Calculated properties

| Crystal | Symmetry | Theory | ΔE_f [eV/atom] |
|---|---|---|---|
| VNi intermetallic | Pmma, orthorhombic | r²SCAN | -0.20 |
| AgPd₂AuF₈ (silver palladium gold fluoride) | P1̄, triclinic | r2SCAN+rVV10 | -1.26 |